The (100) surface of LiO3 (Imm2) (5.4 Å film) was studied in r2SCAN+rVV10, where its calculated VBM–CBM gap equals 1.02 eV. Within r²SCAN, the (110) surface of TaRuFeAl (F-43m) (17.0 Å film) is found to have a calculated VBM–CBM gap of 0.00 eV. PtPd3As (C2/m) was studied in PBEsol+DMFT, where its calculated VBM–CBM gap equals 0.00 eV. Within vdW-DF2, Ba2SrZn (P4mm) is found to have a calculated VBM–CBM gap of 0.00 eV. A (112̄0)-oriented surface of ordered In₀.₇₅Al₀.₂₅As₀.₅Sb₀.₅ (P3m1, No. 156) (4.4 Å film) was studied in LDA, where its calculated VBM–CBM gap equals 1.57 eV. A thin (100)-oriented layer of VCo₄Ga₃ (about 8 Å thick ({110} on the underlying cubic axes), with Cu for the outermost Co) was studied in r²SCAN, where its calculated VBM–CBM gap equals 0.00 eV. Within GGA-PBEsol, ordered Hf₃.₅Ti₀.₅Mo₃ (Pm, No. 6) is found to have a calculated VBM–CBM gap of 0.00 eV. Ti₂Ru₃Ga (P4/mmm, No. 123) was studied in optPBE-vdW, where its calculated VBM–CBM gap equals 0.00 eV. Hf2STe3 (P-3m1) was studied in HSE06+D3(BJ), where its calculated VBM–CBM gap equals 0.00 eV. Within r²SCAN, the (001) surface of Rb2TlBr3 (Immm) (7.2 Å film) is found to have a calculated VBM–CBM gap of 3.85 eV. A (112̄0)-oriented surface of Sc₄Pd₂AuIn (R3̄m, No. 166) (4.7 Å film) was studied in HSE, where its calculated VBM–CBM gap equals 0.00 eV. K3Na3AsP2H3 (R3) was studied in DD-RSH-CAM, where its calculated VBM–CBM gap equals 2.17 eV. A (001)-oriented surface of RhAsP (P2₁/c, No. 14) (8.2 Å film) was studied in r2SCAN+rVV10, where its calculated VBM–CBM gap equals 0.00 eV. Within HSE12s, a (112̄0)-oriented surface of SrMg₂P₂ (P3̄m1, No. 164) (6.4 Å film) is found to have a calculated VBM–CBM gap of 1.49 eV. An ultrathin sheet of ordered W₀.₄Mo₀.₆S₀.₈Se₁.₂ (Cm, No. 8) (1 layer) was studied in HSE06+D3(BJ), where its calculated VBM–CBM gap equals 2.00 eV. A (110)-oriented surface of Mg₂ZnN₂ (I4/mmm, No. 139) (11.1 Å film) was studied in r2SCAN+D3(BJ)-ATM, where its calculated VBM–CBM gap equals 1.22 eV. Within GGA-PBEsol, a (112̄0)-oriented surface of ordered SrAuP₀.₅As₀.₅ (P6̄m2, No. 187) (6.6 Å film) is found to have a calculated VBM–CBM gap of 0.00 eV. Within HSE, a (001)-oriented surface of LaCoGe₂ (Cmcm, No. 63) (12.6 Å film) is found to have a calculated VBM–CBM gap of 0.00 eV. A (100)-oriented surface of Ni₃Si (trinickel silicide) (I4/mmm, No. 139) (5.2 Å film) was studied in HSE, where its calculated VBM–CBM gap equals 0.00 eV. In the lab, bulk Ni3Si (Pm-3m) shows a band gap of 0 eV (metallic, no gap). A (010)-oriented surface of Sc₂Mn₂Ga₂C (C2/m, No. 12) (8.2 Å film) was studied in HSE, where its calculated VBM–CBM gap equals 0.00 eV. Within DD-RSH-CAM, KAuC₂ (P4₂/mmc, No. 131) is found to have a calculated VBM–CBM gap of 4.28 eV. Within HSE12s, Bi₃SbSe₆ (P2₁/m, No. 11) is found to have a calculated VBM–CBM gap of 1.15 eV. ordered Ga₂SiTe₀.₅Se₀.₅ (I4̄, No. 82) was studied in HSE, where its calculated VBM–CBM gap equals 1.33 eV. A thin (110)-oriented layer of Y₄PtIn₃ (about 10 Å thick (on the ordered crystal's own axes)) was studied in HISS, where its calculated VBM–CBM gap equals 0.00 eV.